Crystal  Symmetry  Functional  Theoretical band gap [eV]
RbZnInAs2  Pnma  an optimally tuned hybrid with spin-orbit coupling  0.82
K2Se3  Cmc2_1  DD-r²SCANH with spin-orbit coupling  1.89
NbZrHfTe2  I4mm  r²SCAN+rVV10  0.00
LiBiS2  Fd-3m  HSEsol  2.41